We ran r2SCAN + spin-orbit coupling on holes in Hg3BeS4 (I-42m) (remark: The undoped crystal's own electrons and holes change the coefficient by 10 μV/K or more up to 10¹⁸ per cm³ at 900 K, and the second set's often at heavier doping and lower temperature too. Those values hang on the gap, and on giving electrons and holes the same relaxation time. r2SCAN usually makes a gap too narrow. HSE06 gives these bands a gap of 1.38 eV) and found that its absolute Seebeck coefficient S(T = 300 K) at doping level N = 1e+18 cm⁻³ is 552 uV/K, its absolute Seebeck coefficient S(T = 300 K) at doping level N = 1e+19 cm⁻³ is 357 uV/K, its absolute Seebeck coefficient S(T = 300 K) at doping level N = 1e+20 cm⁻³ is 187 uV/K and its absolute Seebeck coefficient S(T = 300 K) at doping level N = 1e+21 cm⁻³ is 82 uV/K.

When aluminum trifluoride (P4/mbm) is calculated with r2SCAN, the highest longitudinal-optic (LO) polar mode frequency is 811 cm⁻¹.